Q: What does r2SCAN meta-GGA give for NiMg2CaBa in P4/mmm, tetragonal?
A: The energy of formation is -0.02 eV/atom.

Q: What does r2SCAN meta-GGA give for Ce5ON4 in Immm, orthorhombic?
A: The energy of formation is -2.00 eV/atom.

Q: What does r2SCAN meta-GGA give for Zn3Rh4Mg2 in C2/m, monoclinic?
A: The states at the Fermi level per eV per atom of its element (Rh 4d) is 0.72 and the states at the Fermi level per eV per atom of its element (Zn 3d) is 0.012.

Q: What does r2SCAN meta-GGA give for BaCaMgAu2 in I-4m2?
A: The field gradient Vzz (Ba) is 5.56 ×10²¹ V/m², the field gradient's asymmetry (Ba) is 0.00, the quadrupole coupling size (Ba) is 31.7 MHz, the highest NQR line (Ba) is 15.9 MHz, the field gradient Vzz (Ca) is 1.67 ×10²¹ V/m² and the field gradient's asymmetry (Ca) is 0.00.